First-principles data

DFT-PBEsol gives the band of the symmetric Zn-O stretch of O bonded to Al and three Zn (mixed with the motion of the slab's own bonds; one mode per cell) at the reacting site before the step AlMe2* → AlMe* + Me* (earlier: AlMe3 monomer dissociates at its bond to Me) on bare amorphous InGaZnO4 (1.2 nm² cell) (remark: such values missed their lab check in r2SCAN+rVV10; one small patch, and a learned potential made the glass; less sure, as it couples to atoms that were held) a band position (harmonic approximation) of 503 cm^-1. DD-RSH-CAM gives a K_{Al} center in tetragonal ordered AlSb0.5As0.5 (P-4m2) (atomically ordered alloy) (remark: spin-orbit coupling matters here, and is left out; a charge may not be stable) a (+/0) level relative to the valence band maximum of 0.40 eV, a (+/0) level's depth below the conduction band minimum of 1.02 eV, a (0/-) level relative to the valence band maximum of 0.62 eV and a (0/-) level's depth below the conduction band minimum of 0.81 eV.